CHCHCHCCH adspecies on the Si termination of TaSi₂(101̄2); rev-vdW-DF2; shortest bond from adsorbate C to surface Si 1.86 Å; shortest bond from adsorbate C to surface Ta 2.27 Å; longest C-H bond length within the adsorbate 1.11 Å; longest C-C bond length within the adsorbate 1.46 Å
surface-bound CH₃CH on silicon-terminated tetragonal WSi₂(112); rev-vdW-DF2 (remark: the surface itself rearranges); shortest bond from adsorbate C to surface Si 1.91 Å; longest C-H bond length within the adsorbate 1.11 Å; C-C bond length within the adsorbate 1.51 Å
CH₃CCHCCH₃ adsorbed on CoSi(100) exposing both Co and Si atoms; rev-vdW-DF2; shortest bond from adsorbate C to surface Si 1.89 Å; shortest bond from adsorbate C to surface Co 2.05 Å; longest C-C bond length within the adsorbate 1.53 Å
CH₃N(CH₂)CH₂CH₂N(CH₃)CH₃ adsorbed on NiSi(111) exposing both Ni and Si atoms; rev-vdW-DF2; shortest bond from adsorbate C to surface Si 1.97 Å; shortest bond from adsorbate N to surface Si 2.13 Å; longest C-N bond length within the adsorbate 1.51 Å; C-C bond length within the adsorbate 1.53 Å